Simulation summary

According to PBEsol on HSE06 geometries, a defect pair of a hafnium-for-aluminum substitution and a titanium-for-aluminum substitution (HfAl–TiAl) in wurtzite AlN (P63mc) (charge +1, spin 1/2, about Cs symmetry, nucleus: Al with 4 N at 1.86 to 1.89 Å, 3.24 Å from the atom with the most spin, mean of 2 alike) has a quadrupole coupling eQVzz/h of ²⁷Al of -3.22 MHz and a net spin on the atom (in its Voronoi cell) of 0.007 electrons. At the DD-PBE0 on HSE06 geometries level, C on Al's site next to Si on Al's site in α-Al2O3 (R-3c) (charge -1, spin 1/2, about C1 symmetry, nucleus: Al with 6 O at 1.81 to 2.07 Å, 2.82 Å from the atom with the most spin) shows a quadrupole coupling eQVzz/h of ²⁷Al of 2.74 MHz and a net spin on the atom (in its Voronoi cell) of 0.006 electrons.